Calculated properties

O-covered Ir(111) (0.25 ML, fcc sites, 2×2), surface Ir atom (bonded to O and 9 Ir, and to O of the adsorbate; 1.1 Å below the adsorbate-free surface's top heavy atom) beside intact adsorbed RuO4, adsorbed at a surface density of 0.98 × 10¹⁴ per cm² by RPBE ΔSCF on r2SCAN+rVV10 geometries (remark: its lab check passed, but had no case like this; a bond of the surface opens) => Ir 4f7/2 BE (vs. EF, one-point calibration to experiment) 61.03 eV, Ir 4f7/2 core-level shift with respect to the substrate line 0.23 eV